Simulation summary

DFT (r2SCAN) predicts that V_O with added H near the a-ZrO₂/a-Al₂O₃ interface (0.6 Å deep in a-ZrO₂, measured from interface 1) (remark: one site in one model; a metastable level in HSE06; the glass itself may hold the carrier; the passivant doesn't stay bonded at the defect; a nearby site is lower; a lower state of another sort isn't counted; includes a wider rearrangement of the stack; its depth differs with its charge; the same calculation in HSE06 missed its lab check) has a +3/+2 CTL referenced to the VBM of amorphous ZrO₂ of 3.09 eV.